Computed values

* LaIr4Zn in P-6m2: r²SCAN mean Bader basin volume V_Bader of La 19.5 Å^3, mean Bader basin volume V_Bader of Ir 18.6 Å^3, mean Bader basin volume V_Bader of Zn 11.4 Å^3
* Y5In2Ga in Pbam: r²SCAN NN Y–Ga separation 2.98 angstrom, NN Y–In separation 3.16 angstrom
* La6CoCu2 in P21/c: r²SCAN NN La–Co separation 2.66 angstrom, NN La–Cu separation 2.97 angstrom
* TiSnO4 in I-4m2: HSE calculated band gap 3.96 eV
* Sm2O3 (samarium(III) oxide) in C2/m: r²SCAN effective mass of holes in the b direction 3.1 m0, m_h at 17° to the (100) plane normal 4.1 m0, hole effective mass m_h* at 17° from [001] 12 m0
* Mn3CoNi12 in P4/mmm: r²SCAN average QTAIM charge of Mn 0.68 e, average QTAIM charge of Co 0.23 e, average QTAIM charge of Ni -0.19 e
* LiSrSb in Pnma: r2SCAN+rVV10 ΔE(VB1–VB2) 0.08 eV
* BaAg2GaSn in P4/nmm: r²SCAN plasma energy 4.39 eV, rms band velocity at the Fermi level 5.74 ×10⁵ m/s, ρλ 18.1 ×10⁻¹⁶ Ω m², minimum plasma frequency 1.60 eV, maximum plasma frequency 5.25 eV, electrical resistivity times electron mean free path (ρ·λ) for transport along the best axis 12.9 ×10⁻¹⁶ Ω m²
* Rb2CeUN4 in P2/m: r²SCAN Pugh's ductility index (B/G) 2.36, longitudinal sound velocity 4.57 km s⁻¹, shear sound velocity 2.38 km s⁻¹, Debye-averaged speed of sound 2.66 km s⁻¹, Debye temperature 300 K, theoretical minimum κ_L 0.74 W m-1 K-1
* Ca8Au2In in C2/m: r²SCAN V_zz(In) 1.37 ×10²¹ V/m², η_Q(In) 0.15, magnitude of e²qQ/h at the In site 25.5 MHz, highest-frequency In NQR line 4.25 MHz
* Y3Rh2In4 in P-6: r²SCAN λ_dip (reflectance) 410 nm, reflectance at the dip minimum 45 %
* SrRhIrP2 in P3221: r²SCAN ΔE(VB1–VB2) 0.18 eV
* Ba7Ta2Nb4O21 in R-3m: r²SCAN V_zz(Ta) 5.28 ×10²¹ V/m², η_Q(Ta) 0.00, magnitude of e²qQ/h at the Ta site 404 MHz, highest-frequency Ta NQR line 86.7 MHz
* FeRuAl2 in P4/mmm: r²SCAN NN Fe–Al separation 2.56 angstrom, NN Ru–Al separation 2.56 angstrom
* CaMn2Si2 in I4/mmm: r²SCAN magnitude of e²qQ/h at the Mn site 9.94 MHz, highest-frequency Mn NQR line 2.98 MHz, V_zz(Si) 2.61 ×10²¹ V/m², η_Q(Si) 0.00
* Y3SBr7 in P3m1: r2SCAN+rVV10 ΔE(VB1–VB2) 0.14 eV